Calculations on an O atom (bonded to 1 In, 1 Ga and 1 Zn; 3.08 Å from the defect) at an O vacancy holding one H (charge +1; as H on metal; the missing O was bonded to 1 In, 1 Ga and 2 Zn; nearest metals Ga at 1.9 Å, In at 2.2 Å, Zn at 2.3 Å, Zn at 2.5 Å and Zn at 3.6 Å) in amorphous InGaZnO4 (cooled at 270 K/ps) with r2SCAN meta-GGA (remark: not checked against measurements; a learned potential made the glass; includes a lasting rearrangement of the glass; without the cell's charged background, about 0.2 eV higher per unit of positive charge; with the core hole its sign may differ) yield a ΔEB(O 1s, initial state) with respect to the pristine-film O average of -0.31 eV and an O 1s BE shift (initial state only, same atom, defective minus pristine) of 0.09 eV.